Compound & Space group & System & Method & Remark & Result \\
\hline
Nb4Pd5 & I4/mmm, tetragonal & - & rev-vdW-DF2 & - & electronic density of states near the Fermi level (within about 0.4 eV) 0.848 states/eV per atom \\
MoS3Se5Ta2W & Cm, monoclinic & - & vdW-DF-C09 & - & electronic density of states near the Fermi level (within about 0.4 eV) 0.352 states/eV per atom \\
Au4Ba2MgSi3 & P-4m2, tetragonal & neutral nitrogen at an interstitial site (N_i), simulation box of 40 atoms & HISS & - & electronic density of states near the Fermi level (within about 0.4 eV) 0.287 states/eV per atom \\
Al2Co2Ge & P-3m1, trigonal & - & LDA & - & electronic density of states near the Fermi level (within about 0.4 eV) 0.615 states/eV per atom \\
S7Ta2TeW2 & P1, triclinic & niobium incorporated on the tantalum sublattice (NbTa) (4-fold site), 1 in every 4 substituted & rVV10 & doubtful: it relaxed to a cell whose proportions differ from the given one's by over 8% & electronic density of states near the Fermi level (within about 0.4 eV) 0.493 states/eV per atom \\
enargite AsCu3S4 & - & tin incorporated on the copper sublattice (SnCu) (site 2 of 2), 1 in every 12 substituted & HSE & - & electronic density of states near the Fermi level (within about 0.4 eV) 0.236 states/eV per atom \\
tetragonal yttrium dicarbide & - & nitrogen incorporated on the carbon sublattice (NC), 1 in every 16 substituted & HSE & - & electronic density of states near the Fermi level (within about 0.4 eV) 0.203 states/eV per atom \\
AgNi11Sb3Zn & P4mm, tetragonal & - & r2SCAN+rVV10 & - & electronic density of states near the Fermi level (within about 0.4 eV) 0.735 states/eV per atom \\
Mo3ReS4Se4 & Imm2, orthorhombic & neutral rhenium self-interstitial (Re_i), simulation box of 24 atoms & rVV10 & doubtful: the cells may differ in a second way, such as a distortion that only some of them made, so their differences needn't come from the stated change & electronic density of states near the Fermi level (within about 0.4 eV) 0.224 states/eV per atom \\
Ag7Al3 & P-1 & Sn substituting for Al (next to 12 Ag), 1 in 9 & HSE & doubtful & electronic density of states near the Fermi level (within about 0.4 eV) 0.231 states/eV per atom \\
HfNb3O8 & R-3m, rhombohedral & nitrogen incorporated on the oxygen sublattice (NO) (site 1 of 4), N doping level: 4.17% & SCAN+rVV10 & doubtful: the average over energy may be far from the value at the Fermi level itself, and can even change the other way & electronic density of states near the Fermi level (within about 0.4 eV) 0.736 states/eV per atom \\
trinickel silicide & Pm-3m, cubic & rhodium incorporated on the nickel sublattice (RhNi), 1 in every 24 substituted & OFR2 & - & electronic density of states near the Fermi level (within about 0.4 eV) 0.675 states/eV per atom \\
Ni2ScSi & P6_3/mmc, hexagonal & - & BEEF-vdW & - & electronic density of states near the Fermi level (within about 0.4 eV) 0.534 states/eV per atom \\
Mn3Fe4 & R3 & Al substituting for Fe (site 2 of 2), 1 in 20 & r2SCAN+rVV10 & doubtful: the run may have ended in a false, metastable or unconverged electronic or spin state & electronic density of states near the Fermi level (within about 0.4 eV) 0.759 states/eV per atom; spin polarization P close to the Fermi level -56.58 %; net spin magnetization integrated over the cell 104 μB; maximum atom-resolved spin moment 3.602 μB \\
HfZr2TiN4 & P3m1 & neutral Hf-on-Ti antisite, 32-atom cell & WC & - & electronic density of states near the Fermi level (within about 0.4 eV) 0.287 states/eV per atom \\
In6Zr & Fm-3m, cubic & - & r2SCAN+rVV10 & - & electronic density of states near the Fermi level (within about 0.4 eV) 0.507 states/eV per atom \\
Ag2Mg5Zn & Pbam, orthorhombic & cadmium incorporated on the zinc sublattice (CdZn), 1 in every 4 substituted & BEEF-vdW & - & electronic density of states near the Fermi level (within about 0.4 eV) 0.298 states/eV per atom \\
MoO4Tl & Cmmm, orthorhombic & - & WC & - & electronic density of states near the Fermi level (within about 0.4 eV) 0.197 states/eV per atom; spin polarization P close to the Fermi level 42.92 %; maximum atom-resolved spin moment 0.440 μB \\
CrIn2O8Te & Cmmm, orthorhombic & nitrogen incorporated on the oxygen sublattice (NO) (next to 1 Cr), 1 in every 16 substituted & GGA-PBEsol & - & electronic density of states near the Fermi level (within about 0.4 eV) 0.117 states/eV per atom; spin polarization P close to the Fermi level 69.36 %; net spin magnetization integrated over the cell 2.997 μB; maximum atom-resolved spin moment 1.694 μB \\
Bi3CaMg3 & R-3, rhombohedral & neutral magnesium vacancy (VMg), simulation box of 28 atoms & GGA-PBEsol & - & electronic density of states near the Fermi level (within about 0.4 eV) 0.288 states/eV per atom \\
Ge3In2N8Zn3 & Cmm2, orthorhombic & neutral germanium self-interstitial (Ge_i), simulation box of 32 atoms & HSE & - & electronic density of states near the Fermi level (within about 0.4 eV) 0.110 states/eV per atom \\
Co2HfIn2Ni2Zr & P-4m2, tetragonal & - & r²SCAN & - & electronic density of states near the Fermi level (within about 0.4 eV) 0.288 states/eV per atom; spin polarization P close to the Fermi level 34.63 %; maximum atom-resolved spin moment 1.583 μB; excess enthalpy over a mechanical mixture of F-43m HfCoNiIn and F-43m ZrCoNiIn 0.156 meV per atom \\
Co3Ti4 & R-3, rhombohedral & neutral titanium vacancy (VTi) (next to 8 Ti), simulation box of 28 atoms & vdW-DF2 & - & electronic density of states near the Fermi level (within about 0.4 eV) 1.191 states/eV per atom; spin polarization P close to the Fermi level 12.14 %; net spin magnetization integrated over the cell 5.177 μB; maximum atom-resolved spin moment 0.514 μB \\
MgN3Zr2 & Pnma, orthorhombic & - & r2SCAN+SOC & - & electronic density of states near the Fermi level (within about 0.4 eV) 0.164 states/eV per atom \\